Simulation summary

Q: What does PET-OMat-S (machine-learned potential) give for manganese pyrovanadate(010) [C2/m, no. 12] (thickness t = 4.3 Å)?
A: The specific surface energy is 0.7 J/m².

Q: What does DFT (PBE) give for HfZrTiN₃(010) [Imm2, no. 44] (thickness t = 9.0 Å)?
A: The specific surface energy is 1.4 J/m².